Task: estimate the r2SCANh result for Sr2Ga2O5 [Pbca].
Answer: net magnetic moment 0.00 μB per atom

Q: What does DFT-HSE06 give for Lu4HfGe2O12 [P-1]?
A: The net magnetic moment is 0.00 μB per atom.

Task: estimate the DFT-r2SCAN result for CaYHf2N4 [R-3m].
Answer: least plasma energy over polarisations 3.02 eV, ratio of the second-greatest to the greatest of the three principal plasma energies 1, share of sunlight that a flat surface absorbs 52 %, transmittance of daylight through a film 10 nm thick 94 %, plasmonic quality −ε1/ε2 at 633 nm 0.00 and reflectance at 633 nm 16 %

Q: What does DFT-r2SCAN give for CaTa2CN2 [P63/mmc]?
A: The shear modulus is 163 GPa and the Young's modulus is 400 GPa.

Task: estimate the perturbation theory (r2SCAN) result for LiGe2SbTe4 [R3m] (temperature: 600, bands: hse06, carriers: holes, doping: 19).
Answer: electronic permittivity, as AMSET was given it 27.9

Q: What does DFT-r2SCAN give for Ac4Si3 [I-43d]?
A: The theoretical band gap is 0.00 eV.

Q: What does DFT-r2SCAN give for CuPN2 [R-3m]?
A: The bulk modulus is 247 GPa.

Task: estimate the r2SCAN+rVV10 result for LiIn2Al3S8 [Imm2].
Answer: formation energy -1.11 eV per atom

Task: estimate the DFT-r2SCAN result for the (010) surface of Ba2Hg(BO3)2 [Pbca].
Answer: surface energy 0.39 J/m²

Task: estimate the r2SCAN+D4 result for LaBiTe5 [Cmcm].
Answer: volume 31.6 Å³ per atom

Task: estimate the Meep, on r2SCAN with the gap of HSE06 result for CaGa2N2 [R-3m].
Answer: wire grid's extinction ratio at 193 nm 32.6 dB and wire grid's transmittance at 193 nm 24 %

Task: estimate the r2SCAN+rVV10 result for the (0001) surface of ordered GaSe0.5S0.5 [P63mc].
Answer: surface energy 0.13 J/m²

Task: estimate the full matrix elements in PBEsol, on HSE06's bands result for tetragonal AgI [P4/nmm] (carriers: both).
Answer: electron mobility from full matrix elements 130 cm²/(V s) and hole mobility from full matrix elements 46 cm²/(V s)

Task: estimate the DFT-r2SCAN result for AlTa3N6 [Ia-3].
Answer: density 9.77 g/cm³, energy above competing phases 89 meV/atom and cohesive energy 6.88 eV/atom

Q: What does DFT-r2SCAN give for Sc2Mg12N3 [R-3m]?
A: The phonon-limited resistivity at 300 K along the best direction is 7.06 μΩ cm.

Q: What does r2SCAN+rVV10 give for AgRh2Ir3Sb4Te2Se6 [P3]?
A: The density is 9.34 g/cm³, the energy above competing phases is 51 meV/atom, the cohesive energy is 4.33 eV/atom and the states at Fermi level is 0.18 per eV per atom.